DFT results

With PBEsol, we obtain for Mo₅Sn (space group No. 65) an electronic density of states near the Fermi level (within about 0.4 eV) of 0.845 states/eV per atom.

With r²SCAN+D3(BJ)+SOC, we obtain for a two-dimensional structure of Mo₄ReS₈Se₂ (space group No. 8) (1-layer) (remark: doubtful: the average over energy may be far from the value at the Fermi level itself, and can even change the other way) an electronic density of states near the Fermi level (within about 0.2 eV) of 0.450 states/eV per atom.

Calculations on AuAsTe (001) (space group No. 2) (thickness t = 12.1 Å) with MS-PBEl yield an electronic density of states near the Fermi level (within about 0.2 eV) of 0.389 states/eV per atom.

Calculations on Ge substituting for In in Y6PtIn2 (space group P-62m) (1 in 6) with PBEsol yield a substitution energy of -0.75 eV.

Calculations on CrCo₅ (100) (space group No. 12) (thickness t = 11.0 Å) with PBEsol (remark: doubtful) yield a magnetization M of 0.81 Bohr magnetons per atom.

Calculations on the As_{Pd}× defect in La₂PdAs₂ (space group No. 194) (relative to the pure elements, supercell of 30 atoms) with HSE06 (remark: doubtful: it includes the strain energy of another functional's geometry) yield a ΔE_f of 1.87 eV.

Calculations on ZrCoSi (100) (space group No. 62) (thickness t = 12.8 Å) with PBEsol yield an electronic density of states near the Fermi level (within about 0.2 eV) of 0.779 states/eV per atom.

Calculations on Sc7Ge2Te2 (space group Imm2) with PBEsol yield an E_f of -0.88 eV atom⁻¹.

Calculations on the W_{Ag} defect in fcc silver (substituted fraction x = 1/27) with PBEsol (remark: doubtful) yield an electronic density of states near the Fermi level (within about 0.4 eV) of 0.470 states/eV per atom.

With r²SCAN+SOC, we obtain for ScSnTe (space group No. 129) an electronic density of states near the Fermi level (within about 0.2 eV) of 0.463 states/eV per atom.

Calculations on Cu substituting for Si in CsCl-type RuSi (space group Pm-3m) (1 in 16) with r²SCAN+SOC (remark: doubtful) yield a substitution energy of 0.83 eV.

Calculations on a neutral Ni-on-Fe antisite in FePt3Ni2 (space group Cmmm) (36-atom cell) with r²SCAN+rVV10 yield an electronic density of states near the Fermi level (within about 0.4 eV) of 0.788 states/eV per atom, a DOS spin polarization near E_F of -57.18 %, a net spin magnetization integrated over the cell of 35.63 μB and a max. atomic spin moment m_s of 3.441 μB.

Calculations on the (100) surface of VRh2Pt (space group Ama2) (4.3 Å film) with r²SCAN+SOC yield an electronic density of states near the Fermi level (within about 0.2 eV) of 1.280 states/eV per atom.

With TM, we obtain for the V_{Ga}× defect (site 3 of 3) in Ga₃Al₃P₄As₂ (space group No. 8) (relative to the pure elements, supercell of 36 atoms) (remark: doubtful: it includes the strain energy of another functional's geometry) a ΔE_f of 3.92 eV.

Calculations on Nb₃VO₁₀ (space group No. 6) with r²SCAN+D3(BJ) yield an E_f of -2.75 eV atom⁻¹.

Calculations on MgYAu₂Zn₂ (space group No. 164) with HSEsol yield a theoretical bandgap energy of 0.00 eV.

With HSE06, we obtain for HfTi2GeO8 (space group Immm) a unit-cell parameter a of 6.017 Å, a lattice parameter b of 6.464 Å, a c of 6.548 Å, a ρ_calc of 6.192 g/cm3, a mean NN distance of 1.925 Å and a shortest nearest-neighbor distance of 1.873 Å.

With r²SCAN+SOC, we obtain for the Li_{Pd} defect in kotulskite (palladium monotelluride) (space group No. 194) (substituted fraction x = 1/16) (remark: doubtful: it includes the strain energy of another functional's geometry) a substitution energy of -0.95 eV.

Calculations on the Cd_{Sb} defect in enargite-type Cu₃SbS₄ (substituted fraction x = 1/4) with PBEsol yield an electronic density of states near the Fermi level (within about 0.4 eV) of 0.437 states/eV per atom.

Calculations on the V_{Se}× defect (site 1 of 4) in WMoSe₄ (space group No. 160) (relative to the pure elements, supercell of 24 atoms) with LDA (remark: doubtful: it includes the strain energy of another functional's geometry) yield a ΔE_f of 3.40 eV.

With HSE06, we obtain for Bi₄S₅Se (010) (space group No. 12) (thickness t = 4.0 Å) an ionisation energy of 6.06 eV.

Calculations on strontium nitride hydride (112̄0) (space group No. 166) (thickness t = 13.2 Å) with PBEsol+D3 yield an E_surf of 1.30 J/m^2.

Calculations on the (100) surface of PtSnTe (space group Pca21) (13.0 Å film) with optB88-vdW yield an electronic density of states near the Fermi level (within about 0.2 eV) of 0.403 states/eV per atom.

Calculations on the Cr_{Nb} defect in diniobium carbide (space group No. 60) (substituted fraction x = 1/16) with r²SCAN yield an electronic density of states near the Fermi level (within about 0.4 eV) of 0.457 states/eV per atom.

Calculations on the V_{Y}× defect (next to 12 Cu, 1 Mg and 3 Y) in MgY₃Cu₈ (space group No. 8) (periodic cell with 36 atoms) with HSE12s yield an electronic density of states near the Fermi level (within about 0.4 eV) of 0.492 states/eV per atom.

Calculations on AgInSn (112̄0) (space group No. 160) (thickness t = 5.0 Å) with r²SCAN yield an E_surf of 0.42 J/m^2.

Calculations on the In_{Ge} defect (site 3 of 4) in Ge₇Si₃ (space group No. 119) (substituted fraction x = 1/21) with PBEsol yield a substitution energy of 0.85 eV.

Calculations on KLiZnTe2 (space group I-4m2) with r²SCAN (remark: doubtful) yield a harmonic average of the effective mass of holes over crystal directions of 0.704 mₑ.

With r²SCAN, we obtain for the Ni_{Nb}× defect in NbNi₂ (space group No. 139) (periodic cell with 27 atoms) a mean radial shift ⟨Δr⟩ of the defect's first neighbours (negative if inward) of -0.001 Å and a maximum host-atom displacement of 0.311 Å.

Calculations on the I_{Po} defect in K₃TaSe₂Po₂ (space group No. 42) (substituted fraction x = 1/8) with r²SCAN+D3(BJ) yield a net spin magnetization integrated over the cell of 1 μB and a max. atomic spin moment m_s of 0.547 μB.

Calculations on the Mn_{Mg} defect in D019 Mg₃Y (space group No. 194) (substituted fraction x = 1/18) with AM05 yield an electronic density of states near the Fermi level (within about 0.4 eV) of 0.819 states/eV per atom, a DOS spin polarization near E_F of -5.53 %, a net spin magnetization integrated over the cell of 3.608 μB and a max. atomic spin moment m_s of 3.812 μB.

With LDA, we obtain for the V_{Ga}× defect (4-fold site) in ZnGa₅O₈ (space group No. 119) (periodic cell with 28 atoms) an electronic density of states near the Fermi level (within about 0.4 eV) of 0.330 states/eV per atom.